PBEsol on HSE06 geometries run on monoclinic ZrO2, substitutional F on the O site, charge 0, spin 1/2, on the O site with 3 Zr at a mean 2.09 Å, about C1 symmetry, nucleus: Zr with 7 O at 2.08 to 2.27 Å, 3.25 Å from the atom with the most spin (remark: not checked against measurements) finished: quadrupole coupling eQVzz/h of ⁹¹Zr = -15.4 MHz
r2SCAN on HSE06 geometries run on monoclinic HfZrO4 (space group No. 7), interstitial N, polar orthorhombic phase, Hf and Zr in alternate (001) planes, charge +2, spin 1/2, about C1 symmetry, nucleus: Zr with 6 O at 2.06 to 2.25 Å and 1 N at 2.16 Å, 2.16 Å from the atom with the most spin finished: quadrupole coupling eQVzz/h of ⁹¹Zr = -39.4 MHz, net spin on the atom (in its Voronoi cell) = -0.004 electrons